Computed values

Crystal; Symmetry; Theory; Result
cesium lead thulium bromide (CsPbTmBr6); P312; r²SCAN+rVV10; "average net Bader charge per Cs atom 0.87 e; average net Bader charge per Pb atom 1.22 e; average net Bader charge per Tm atom 2.04 e; average net Bader charge per Br atom -0.69 e"
C12H12O7; P-1; r²SCAN+rVV10; "average net Bader charge per C atom 0.52 e; average net Bader charge per H atom 0.18 e; average net Bader charge per O atom -1.21 e"
lanthanum iridium selenide (La6IrSe5); C2/m; r²SCAN+rVV10; "average net Bader charge per La atom 1.57 e; average net Bader charge per Ir atom -2.24 e; average net Bader charge per Se atom -1.44 e"
NH7F4; R3c; r²SCAN+rVV10; "average net Bader charge per N atom -1.16 e; average net Bader charge per H atom 0.61 e; average net Bader charge per F atom -0.78 e"
hafnium gallium antimonide (Hf5GaSb3); P63/mcm; r2SCAN; "average net Bader charge per Hf atom 1.16 e; average net Bader charge per Ga atom -1.23 e; average net Bader charge per Sb atom -1.52 e"
KSeO2Cl; P21/m; r2SCAN; "average net Bader charge per K atom 0.90 e; average net Bader charge per Se atom 1.85 e; average net Bader charge per Cl atom -0.59 e; average net Bader charge per O atom -1.08 e"
strontium manganese germanide (SrMn3Ge2); P63/mmc; r2SCAN; "average net Bader charge per Sr atom 1.38 e; average net Bader charge per Mn atom 0.39 e; average net Bader charge per Ge atom -1.28 e"
La2Ir4Ga3Sb; P-4m2; r2SCAN; "average net Bader charge per La atom 1.67 e; average net Bader charge per Ir atom -1.26 e; average net Bader charge per Ga atom 0.45 e; average net Bader charge per Sb atom 0.37 e"